Formula & Symmetry & Functional & DOS near E$_{F}$ (about ±0.2 eV) [states/eV per atom] & Mean magnitude of the group velocity on the Fermi surface [10⁵ m/s] \\
\hline
Cd$_{3}$N & #187 & LDA & 0.552 & 4.737 \\